First-principles data

compound & symmetry & method & hole DOS mass m_dh [m_e] & valence band effective density of states N_v at 300 K [cm⁻³] & energy offset between the first and second valence bands [eV] \\
\hline
monoclinic CdCl₂O₂Pb₂ & C2/m & r2SCAN+rVV10 & 1.5 & 4.8e+19 & 0.68 \\